Computed values

| Crystal | Space group | Case | Theory | Remark | Result |
|---|---|---|---|---|---|
| ZrSn2O6 | P-31m, trigonal | - | PBEsol | - | calculated largest E_g near the Fermi energy 3.139 eV; calculated ε(lowest unoccupied) − ε(highest occupied) 3.139 eV |
| Ca3Zn2Ge4 | C2/m, monoclinic | (110)-oriented surface, 11.7-Å-thick slab | r²SCAN+SOC | - | DOS within ~0.2 eV of E_F 0.271 states/eV per atom |
| Mg6Pt5Au | P2/m, monoclinic | silver at the magnesium position (AgMg) (next to 2 Au, 4 Mg and 6 Pt), sublattice concentration 1/12 | PBEsol | - | DOS within ~0.4 eV of E_F 0.231 states/eV per atom |
| SrSn2Te3 | Pmc21, orthorhombic | (110)-oriented surface, 4.0-Å-thick slab | MACE-MPA-0 (machine-learned potential) | - | surface energy 0.2 J/m^2 |
| GaAl4B3N8 | Cm | neutral N interstitial, 48-atom cell, from the pure elements | r²SCAN+D3(BJ)-ATM | doubtful: the cell isn't fully relaxed | formation energy E_f 2.0 eV |
| zinc-blende TiC | F-43m, cubic | neutral titanium vacancy defect (VTi), 54-atom host supercell | r2SCAN | doubtful | calculated largest E_g near the Fermi energy 0.352 eV |
| LaCrF6 | Fm-3m, cubic | - | PBEsol | doubtful | hole effective mass m_h* harmonically averaged over directions 8.079 m₀ |
| Mn3FeNi2 | P4/mmm, tetragonal | - | MEAM (force field) | - | elastic tensor component C11 117.8 GPa; elastic tensor component C12 194.8 GPa; elastic tensor component C13 140.8 GPa; elastic tensor component C33 193.4 GPa; elastic tensor component C44 94.71 GPa |
| Mn3FeSi4 | R3 | - | LDA | - | DOS within ~0.4 eV of E_F 0.957 states/eV per atom; electron spin polarization in an energy window around E_F -8.84 %; highest spin magnetic moment among all atomic sites 0.439 μ_B |
| WPdNi4 | F-43m, cubic | neutral nickel on the palladium site (NiPd), 24-atom supercell, referenced to the pure elements | HSE06 | doubtful: it includes the strain energy of another functional's geometry | formation energy E_f 0.7 eV |
| Ba4Sb3 | I-43d, cubic | strontium at the barium position (SrBa), sublattice concentration 1/16 | HSE06 | doubtful: it includes the strain energy of another functional's geometry | substitution energy E_sub 0.2 eV |
| MgHf2Zr2N5 | Cm | - | MACE-MPA-0 (machine-learned potential) | - | transverse elastic wave velocity in the polycrystal 3.847 km/s; elastic Debye temperature θ_D 561.3 K |
| GaI2 | C2/m, monoclinic | - | HSE06+D3(BJ) | - | calculated largest E_g near the Fermi energy 1.980 eV; calculated ε(lowest unoccupied) − ε(highest occupied) 1.980 eV |
| Pb3GeSe4 | C2/m, monoclinic | - | r²SCAN+rVV10 | - | average distance between Ge and its 3 nearest neighbours 2.539 Å |
| Sc6ZnBi2 | P-62m, hexagonal | - | HSE12 | - | DOS within ~0.4 eV of E_F 0.624 states/eV per atom |
| Ru4Cu3O12 | Im-3 | - | r²SCAN+rVV10 | - | E_form -1.0 eV per atom |
| YPd2Si | Pnma | - | PBEsol | - | E_form -1.0 eV per atom |
| La2Pd6Zn | P-3m1, trigonal | neutral interstitial boron (B_i), 27-atom host supercell | r²SCAN+SOC | - | DOS within ~0.4 eV of E_F 0.304 states/eV per atom |
| Cs2CaF4 | I4/mmm, tetragonal | (001)-oriented surface, 14.7-Å-thick slab | r2SCAN | doubtful | calculated E_g 6.1 eV |
| Hf3NbMo2N6 | R3, rhombohedral | - | v2-sregTM | - | DOS within ~0.4 eV of E_F 0.282 states/eV per atom |
| Ga2BAs3 | I-4m2, tetragonal | (100)-oriented surface, 3.8-Å-thick slab | PBEsol | - | EA 3.9 eV |
| K2Li2SeTe | P4mm | Bi substituting for Te, 1 in 4 | HISS | - | calculated largest E_g near the Fermi energy 1.866 eV; calculated ε(lowest unoccupied) − ε(highest occupied) 0.000 eV; total spin moment m_s of the cell 1 μ_B; highest spin magnetic moment among all atomic sites 0.406 μ_B |
| La2Ni4GeP3 | P-4m2, tetragonal | antimony at the germanium position (SbGe), sublattice concentration 1/4 | PBEsol | - | DOS within ~0.4 eV of E_F 0.531 states/eV per atom |
| ZrNiAuAl | P-3m1, trigonal | (10-10)-oriented surface, 11.0-Å-thick slab | HISS+SOC | - | calculated E_g 0.0 eV |
| CrRh2Sn | P4/mmm, tetragonal | platinum at the rhodium position (PtRh), sublattice concentration 1/16 | LDA | doubtful: it includes the strain energy of another functional's geometry | substitution energy E_sub 0.0 eV |
| Ti2Rh4Ni2B | I4/mmm | (101) surface, 8.8 Å film | HSE06 | - | DOS within ~0.2 eV of E_F 0.594 states/eV per atom |
| HgZn2S3 | Pmm2, orthorhombic | - | PBEsol | doubtful | average high-frequency dielectric constant 7.425; long-wavelength index of refraction (isotropic average) 2.725 |
| YBi3O4Se2 | Amm2, orthorhombic | - | HSE06 | - | E_form -1.5 eV per atom |
| ordered MgGa4.5Al0.5 | P4/mmm, tetragonal | neutral gallium vacancy defect (VGa) (site 1 of 4), 24-atom supercell, referenced to the pure elements | PET-MAD-S 1.6 (machine-learned potential) | - | formation energy E_f -0.2 eV |
| FeBi2O6 | P42/mnm, tetragonal | - | r2SCAN | - | lattice parameter along the a axis 4.871 Å; c 9.887 Å |
| IrPd | Fddd, orthorhombic | - | r2SCAN | - | DOS within ~0.4 eV of E_F 1.093 states/eV per atom; shear modulus (VRH average) 122.2 GPa; polycrystalline Young's modulus (Hill) 320.6 GPa; Poisson's ratio (Voigt–Reuss–Hill average) 0.311; longitudinal sound velocity v_l (polycrystalline) 5.091 km/s; transverse elastic wave velocity in the polycrystal 2.665 km/s |
| TiCoAl | I4mm, tetragonal | - | HISS | - | DOS within ~0.2 eV of E_F 0.584 states/eV per atom; Fermi-surface average of v_F 3.049 10⁵ m/s |